{"compound": "Lu3Al", "space_group": "Pm-3m", "method": "PBEsol", "ΔE_f [eV per atom]": -0.20}